Task: estimate the rev-vdW-DF2 result for nitrogen in-diffusion at Ru(10-10) (θ_N = 4.3 nm⁻² (3 atoms/cell), least-bound adatom, IS: lowest on-surface minimum, FS: lowest subsurface minimum at depth ≤ 2.15 Å, rest of the adlayer still adsorbed) (remark: not checked against measurements).
Answer: overall barrier (without zero-point energy) 1.57 eV, zero-point correction to the barrier 0 eV and rate prefactor (300 °C) 6e+12 s⁻¹

Q: What does HSE06-D3(BJ)//r²SCAN+rVV10 give for the ligand transfer F* + Si(CH3)4 → CH3* + SiF(CH3)3, which hands CH3 to a top Li atom (originally bonded to 5 F) on LiF surface with (100) orientation (simulation cell with a 1.18 nm² cross-section parallel to the surface) (remark: r2SCAN+rVV10 missed its lab check on barriers; a lower path may exist; includes a rearrangement after desorption)?
A: The overall barrier (largest rise from any state to a later one, desorption included) is 2.94 eV.